formula & symmetry & system & functional & HSE06 high-frequency dielectric constant in the independent-particle approximation \\
\hline
PrNaTe$_{2}$ & R$\bar{3}$m & wavelength: 400 & HSE06 with independent particles & 6.78 \\
Be$_{4}$CsP$_{3}$ & P4/mmm & wavelength: 589 & HSE06 with independent particles & 7.35 \\